BaSrSbCl (P4/mmm)
functional: r²SCAN
elastic stiffness coefficient c$_{44}$: 11.38 GPa
VRH Poisson's ratio: 0.245
polycrystalline longitudinal elastic wave velocity v$_l$: 3.631 km/s
v$_t$ (polycrystal): 2.110 km/s
Debye temperature (elastic): 208.8 K

trigonal As1 Ga1 In1 N1 (P3m1, #156)
functional: MACE-MPA-0 (machine-learned potential)
elastic stiffness coefficient c$_{44}$: 25.96 GPa
VRH Poisson's ratio: 0.345
polycrystalline longitudinal elastic wave velocity v$_l$: 4.421 km/s
v$_t$ (polycrystal): 2.151 km/s
Debye temperature (elastic): 266.1 K